first transition state in the aqueous cleavage of the Ta-N bond of TaO(OH)2-NHTaO(OH)2 (a cluster model of the oxidised surface of a nitride of Ta) by HO2⁻ (keeping its O-O bond), 3 further explicit waters, etchant at 1 mol/L, a path on which the metal first binds the new group; at this point: Ta-O forms
functional: ωB97M-V/SMD//B3LYP-D4
Ta-N Wiberg bond order (bond to the leaving group): 0.51
intrinsic atomic orbital charge on the central Ta: 1.93 e
intrinsic atomic orbital charge on the leaving N: -0.97 e
Ta-O Wiberg bond order (forming bond): 0.03